DFT results

PBEsol on r2SCAN geometries gives a primary As recoil in ordered In₀.₅Ga₀.₅As (CuAu-ordered zinc blende structure, bonded to 2 Ga and 2 In, 144-atom cell at 0 K, kicked along [1 -0.15 -0.7], 42° from pointing at a bonded neighbour, on a line that passes 1.1 Å from the As atom 4.2 Å ahead, one trajectory after a recoil of 15.7 eV) (remark: not checked against measurements) a total formation energy of the relaxed residual defects of 4.86 eV.
HSE06 on r2SCAN geometries predicts that a recoiling W atom in WSe2 (2H polytype, bonded to 6 Se, 150-atom cell at 0 K, at r2SCAN+rVV10's lattice, kicked along [-1 0.5 0.5 0.29], 24° from pointing at a bonded neighbour, on a line that passes 1.0 Å from the Se atom 2.3 Å ahead, one trajectory after a recoil of 35.7 eV) (remark: not checked against measurements) has a total formation energy of the relaxed residual defects of 14.94 eV.
r2SCAN molecular dynamics predicts that a primary As recoil in AlAs (F-43m) (struck atom bonded to 4 Al, 144 atoms per cell, 0 K, momentum transfer along [0.32 -0.48 1], 26° off the direction to a bonded atom, Al lying 2.2 Å downrange at a lateral offset of 1.1 Å) (remark: not checked against measurements) has a stored defect energy after relaxation (18.8 eV PKA) of 5.43 eV and a stored defect energy after relaxation (20.6 eV PKA) of 5.43 eV.
r2SCAN predicts that a primary P recoil in InP (F-43m) (PKA bonded to 4 In, 144-atom supercell, T = 0 K, recoil about 3° off [111] and 68° from the direction to a bonded neighbor, impact parameter 2.2 Å with the In atom 4.4 Å ahead, single trajectory at a PKA energy of 9.09 eV) (remark: not checked against measurements) has a total formation energy of the relaxed residual defects of 5.24 eV.